{"compound": "tetragonal (P42/nmc) ZrO2:Ba with Ba at a cation-site fraction of 6.25% and compensating V_O at an O-site fraction of 3.12%", "system": "epitaxially strained to the (001) plane of the polar phase at -2% biaxial strain, in its own lowest-energy orientation, single Zr30Ba2O62 SQS", "method": "r²SCAN+rVV10", "remark": "this method missed its lab check; the tetragonal cell is distorted, and is tetragonal only on average", "⟨ε^S⟩, static relative permittivity": 35.2, "static εzz at fixed strain (z along both the film normal and the fourfold axis)": 25.1, "lowest principal static κ at fixed strain": 25.0, "intermediate principal static κ at fixed strain": 36.6, "maximum principal static dielectric constant, strain-clamped": 44.0}
{"compound": "OH-functionalized amorphous SiO2 at 4.1 OH/nm²", "system": "etch step (*O)2SiF2 + PF5(g) → (*O)SiF3 + *OPF4 (PF5 breaking the Si-O back bond; once the site has reacted with 1 HF), reacting Si: initial d(Si-F) = 1.57, 1.58 Å, d(Si-O) = 1.59, 1.61 Å, 1.59 Å bond broken, 1.45 nm² supercell", "method": "HSE06-D3(BJ)//r²SCAN+rVV10 with a ωB97M-V cluster correction", "remark": "not checked against measurements; one patch of a glass that a learned potential made; one site of one small amorphous model; the surface is metastable, as it has a lower form", "energy of adsorption before reaction (negative = favourable) [eV]": -0.52, "reaction energy ΔEr (product relative to isolated reactants) [eV]": -0.58}
{"compound": "gallium zinc oxide (amorphous, 1 Ga per 1 Zn)", "system": "O atom (bonded to 1 Ga and 2 Zn at 1.81 to 1.95 Å), pristine, quenched model 1", "method": "HSE06 on r²SCAN geometries", "remark": "such values missed their lab check; a learned potential made the glass; the sign means little, as η is near 1", "¹⁷O NMR quadrupolar coupling parameter C_Q [MHz]": 4.76}
{"compound": "Al2O3 (amorphous, 7.2 surface OH per nm²)", "system": "surface Al atom (bonded to 4 O; 3.0 Å below the surface's top heavy atom; one of 4 alike)", "method": "r²SCAN ΔSCF on r²SCAN+rVV10 geometries", "remark": "one small patch, and a learned potential made the glass; the surface is metastable, as it has a lower form; its calibration, in a metal, may not carry over", "aluminum 2p3/2 ionisation energy referred to the vacuum level and calibrated against one measured line [eV]": 79.31}
{"compound": "ZB indium arsenide", "system": "P_{As} center, charge state q = 0", "method": "r2SCAN meta-GGA", "P-In bond length (4 nearest In atoms) [Å]": 2.60}
{"compound": "gas-phase ion-pair dissociation e⁻ + NbOCl2 → NbCl2⁺ + O⁻ + e⁻", "method": "r²SCAN-D4//ωB97X-D3(BJ)", "remark": "not checked against measurements", "thermochemical reaction threshold ΔE(0 K) [eV]": 13.96}
{"compound": "Si(111), with one H on each top Si atom", "system": "etch step Cl2(g) → Cl (on a further Si) + Cl (on its neighbour Si), with the surface's Si-Si and Si-Si and Si-H parted (the first reaction of Cl2 near the Si-Si back bond of (*Si)3SiH), 1.15 nm² cell", "method": "RPBE//r²SCAN+rVV10", "remark": "not checked against measurements", "adsorption energy of the reactant in the initial state, negative when bound [eV]": 0.15, "ΔE from the separated reactants to the product [eV]": -0.40}
{"compound": "hydroxylated monoclinic ZrO2(-111), with 4.5 bridging OH per nm²", "system": "reaction [C2H5O]* + Hf(NMe2)4 → NMe2* + [C2H5O]Hf(NMe2)3 (Hf(NMe2)4 = tetrakis(dimethylamido)hafnium) at a full inhibitor layer of ethanol (bound by EtOH + OH* → C2H5O* + H2O; 4.5 per nm²), 1.33 nm² cell", "method": "r²SCAN+rVV10", "remark": "not checked against measurements; from a constrained structure, not a true saddle", "ETS relative to the separated reactants [eV]": 0.62, "Ea from the adsorbed state [eV]": 1.27}
{"compound": "polar o-ZrO2 co-doped with cation-site Al (3.12%) and anion-site F (1.56%)", "system": "zero external stress, random alloy modelled by one Zr31AlO63F SQS", "method": "HSE06 hybrid DFT", "⟨ε^S⟩, static relative permittivity": 24.7, "ε11^S (static, a = long axis)": 20.4, "clamped static relative permittivity along b": 26.5, "ε33^S (static, polar axis c)": 27.0}
{"compound": "P-doped silica glass (PSG, atomic P/Si = 1/8, Si32P4O74 supercell)", "system": "reaction Si-O + HF → Si-F + H-O of one molecule with one Si-O bond, one scissile bond of 1.63 Å selected for a low-lying transition state, with 4 O around the target Si and 2 Si around the leaving O, whose other bond is at 127° to it", "method": "rev-vdW-DF2 on r²SCAN+rVV10 geometries", "remark": "the same calculation in r2SCAN+rVV10 missed its lab check on reaction energies; the glass is a bond-switching model", "reaction energy relative to the gas-phase molecule and the pristine glass (negative = exothermic) [eV]": -0.30}
{"compound": "an isolated pair of neutral La and Tl atoms", "system": "lowest electronic state found, relative to the separate atoms", "method": "scalar-relativistic ωB97M-V", "remark": "not checked against measurements; lacks spin-orbit coupling, which matters here", "interaction potential at an internuclear distance of 1.2 Å [eV]": 156.5, "interaction potential at an internuclear distance of 1.3 Å [eV]": 105.2, "interaction potential at an internuclear distance of 1.4 Å [eV]": 71.93, "interaction potential at an internuclear distance of 1.5 Å [eV]": 49.75, "interaction potential at an internuclear distance of 1.6 Å [eV]": 34.53, "interaction potential at an internuclear distance of 1.8 Å [eV]": 16.37}
{"compound": "magnesium- and titanium-codoped wurtzite GaN, with 16.7% and 16.7% of cation sites occupied, respectively", "system": "(0001) film, -2% epitaxial strain, one Ga32Mg8Ti8N48 SQS supercell", "method": "HSE06 on r²SCAN+rVV10 geometries", "remark": "this method missed its lab check", "calculated VBM–CBM gap (counting any defect levels) [eV]": 2.63}
{"compound": "gaseous Fe(OH)2", "system": "name: dihydroxoiron", "method": "ωB97M-V without VV10//ωB97X-D3(BJ)", "permanent electric dipole moment [D]": 1.44}
{"compound": "low-density amorphous structure of InGaZnO4 at 5.24 grams per cubic centimetre", "system": "O atom (neighbours Ga at 1.91 Å (which has 3 O), Zn at 1.92 Å (4 O), Zn at 1.94 Å (3 O), Zn at 2.09 Å (4 O); 2.81 Å from the defect) at an O vacancy (charge +1; the missing O was bonded to 1 In, 1 Ga and 1 Zn; nearest metals Ga at 1.6 Å, Zn at 2.4 Å, In at 3.3 Å, Zn at 3.3 Å and Zn at 3.4 Å)", "method": "LAK on r²SCAN geometries", "remark": "not checked against measurements; a learned potential made the glass; this form is never the stable one in HSE06", "isotropic ¹⁷O hyperfine constant a_iso [MHz]": -67.8, "oxygen-17 principal hyperfine parameter A of smallest magnitude [MHz]": -55.8, "principal value of A(¹⁷O) with the second-largest magnitude [MHz]": -56.0, "largest-magnitude principal value of the ¹⁷O hyperfine tensor [MHz]": -91.6}
{"compound": "β-Si3N4", "space_group": "P63/m", "system": "Ti on Si's site, in its lowest form at each charge", "method": "HSE06 hybrid DFT", "remark": "not checked against measurements", "(0/-) acceptor level above the valence band [eV]": 3.60, "d(ET − EV)/dp, 0/-1 level [meV/GPa]": 17, "pressure dependence of the (0/-1) level depth below EC, d(EC − ET)/dP [meV/GPa]": -4}
{"compound": "coincidence interface of Cu(111) with Si-terminated 3C-SiC(111)", "system": "periodic interface cell with 13:9 surface cells, 13.9° between the lattices, SiC strain -1.4% × -1.4%", "method": "r²SCAN+rVV10", "remark": "the same calculation in r2SCAN missed its lab check; an idealized interface; its electronic or magnetic state is unsure", "Wad [J/m^2]": 3.83}